| formula | system | method | ionization energy [eV] |
|---|---|---|---|
| Hf4ZrSe10 | sheet, +1.5% biaxial strain in its plane | r2SCAN meta-GGA | 6.09 |